DFT results

Within r²SCAN+rVV10 shifted to the HSE06 gap, W2TeSe2S (space group #156) is found to have a calculated onset above band gap of 1.09 eV, an onset of direct absorption at 10 per μm of 1.75 eV, a direct absorption at 589 nm of 17 per μm and an efficiency of an ideal solar cell 0.5 μm thick by direct absorption of 0.5 %.

Ca3SbP (space group #62) was studied in r²SCAN+rVV10 shifted to the HSE06 gap, where its calculated onset above band gap equals 0.26 eV, its onset of direct absorption at 10 per μm equals 2.43 eV, its direct absorption at 589 nm equals 2.0 per μm and its efficiency of an ideal solar cell 0.5 μm thick by direct absorption equals 19.5 %.

Within r²SCAN shifted to the HSE06 gap+SOC, Mg2PoSe (space group #122) is found to have a calculated onset above band gap of 0.13 eV, an onset of direct absorption at 10 per μm of 3.35 eV, a direct absorption at 589 nm of 1.6 per μm and an efficiency of an ideal solar cell 0.5 μm thick by direct absorption of 21.2 %.

PbAt2 (space group #166) was studied in r²SCAN+rVV10 shifted to the HSE06 gap, where its calculated onset above band gap equals 0.37 eV, its onset of direct absorption at 10 per μm equals 2.97 eV, its direct absorption at 589 nm equals 0.00 per μm and its efficiency of an ideal solar cell 0.5 μm thick by direct absorption equals 13.4 %.

CsCdAs (space group #129) was studied in r²SCAN+rVV10 shifted to the HSE06 gap, where its calculated onset above band gap equals 0.56 eV, its onset of direct absorption at 10 per μm equals 2.44 eV, its direct absorption at 589 nm equals 7.5 per μm and its efficiency of an ideal solar cell 0.5 μm thick by direct absorption equals 16.5 %.

GaIrSe3 (space group #11) was studied in r²SCAN+rVV10 shifted to the HSE06 gap, where its calculated onset above band gap equals 0.25 eV, its onset of direct absorption at 10 per μm equals 2.25 eV, its direct absorption at 589 nm equals 8.9 per μm and its efficiency of an ideal solar cell 0.5 μm thick by direct absorption equals 23.0 %.

Within r²SCAN shifted to the HSE06 gap+SOC, C3H7Br2NO2Pb (space group #14) is found to have a calculated onset above band gap of 0.00 eV, an onset of direct absorption at 10 per μm of 3.07 eV, a direct absorption at 589 nm of 0.00 per μm and an efficiency of an ideal solar cell 0.5 μm thick by direct absorption of 9.2 %.

C19H10ClNO4 (space group #9) was studied in r²SCAN+rVV10 shifted to the HSE06 gap, where its calculated onset above band gap equals 0.00 eV, its onset of direct absorption at 10 per μm equals 2.05 eV, its direct absorption at 589 nm equals 12 per μm and its efficiency of an ideal solar cell 0.5 μm thick by direct absorption equals 16.9 %.

CsFe2AuBr8 (space group #12) was studied in r²SCAN+U+rVV10 shifted to the HSE06 gap, where its calculated onset above band gap equals 0.07 eV, its onset of direct absorption at 10 per μm equals 2.37 eV, its direct absorption at 589 nm equals 0.00 per μm and its efficiency of an ideal solar cell 0.5 μm thick by direct absorption equals 17.6 %.

Within r²SCAN+U shifted to the HSE06 gap, CuFe(PO4)2 (space group R3) is found to have a calculated onset above band gap of 0.14 eV, an onset of direct absorption at 10 per μm of 1.18 eV, a direct absorption at 589 nm of 26 per μm and an efficiency of an ideal solar cell 0.5 μm thick by direct absorption of 27.6 %.

GaS (space group R-3m) was studied in r²SCAN+rVV10 shifted to the HSE06 gap, where its calculated onset above band gap equals 0.37 eV, its onset of direct absorption at 10 per μm equals 3.83 eV, its direct absorption at 589 nm equals 0.00 per μm and its efficiency of an ideal solar cell 0.5 μm thick by direct absorption equals 6.6 %.

Within r²SCAN shifted to the HSE06 gap, SrZn2N2 (space group C2/m) is found to have a calculated onset above band gap of 0.06 eV, an onset of direct absorption at 10 per μm of 3.02 eV, a direct absorption at 589 nm of 5.0 per μm and an efficiency of an ideal solar cell 0.5 μm thick by direct absorption of 27.7 %.